DFT results

DFT-r2SCAN predicts that intermetallic Mg2Ni4Ga3 (Cmce) has a shortest Ni–Ga bond length of 2.36 Å and a shortest Mg–Ni bond length of 2.71 Å. DFT-r2SCAN gives Sc2MnFeGe2 (Ibam) a shortest Fe–Ge bond length of 2.59 Å, a shortest Mn–Ge bond length of 2.60 Å and a shortest Sc–Ge bond length of 2.74 Å.